When a C atom (bonded to O and 3 C; one of 2 alike) of gaseous bis(1-dimethylamino-2-methyl-2-propoxo)nickel (Ni(dmamp)2) (in the isolated-molecule limit) is calculated with r²SCAN+rVV10, the length of the C–O bond is 1.40 Å, the shortest C-C bond distance is 1.53 Å and the longest C–C bond length is 1.54 Å.